Simulation summary

We ran PBEsol on rescaled r2SCAN geometries (VASP) on S substituting for Si at the (111) coherent twin boundary in Si [#227] (charge q = 0, vs. the same site in the bulk crystal) (remark: not checked against measurements) and found that its E_site at d = 1.2 Å from the fault center (hexagonal layer) is 0.019 eV and its site energy at 2.0 Å from the fault center (cubic stacking) is -0.129 eV.